Simulation summary

an intermediate of the gas-phase silylation WH2Cp2 + SiH4 → WH2(SiH3)Cp + CpH, singlet, whose only reacting bonds are the old W-C and the new W-Si by ωB97X-D3(BJ) → H-Si Mayer bond order (longer additional bond between the two reactants) 0.14, total Hirshfeld charge on the first reactant's atoms 0.21 e